[HSE06+D3(BJ)] rock-salt CsCl, (110) facet, 22.5 Å slab: electron affinity = 1.1 eV
[DFT-LDA] orthorhombic tridymite (SiO2) (#20), (110) facet, 13.1 Å slab: electron affinity = 5.3 eV [measured: SiO2 (amorphous): electron affinity = 0.9 eV (300 K, approximate)]